Crystal	Space group	Theory	Result
MnPd₃	Fm3̄m	r2SCAN	mean Bader basin volume (Mn) 11.1 Å³; mean Bader basin volume (Pd) 16.4 Å³
K₃MoO₆Sr₂	C2/m	r2SCAN+U	mean Bader basin volume (K) 19.0 Å³; mean Bader basin volume (Sr) 16.8 Å³; mean Bader basin volume (Mo) 9.9 Å³; mean Bader basin volume (O) 15.6 Å³